Calculations on the band of the Si-O stretch of OH bonded to Si (mixed with the motion of the slab's own bonds; the higher in wavenumber of 2 such; 2 modes per cell) at the reacting site before the step O-HfCl3* + glycol → O-HfCl2(OCH2CH2OH)* + HCl (earlier: HfCl4 binds at O-H and loses Cl as HCl) on α-cristobalite SiO2(101) with 4.9 single silanols per nm² (1.6 nm² cell) with rev-vdW-DF2 yield a mean length of the bonds involved in the stretch of 1.629 Å.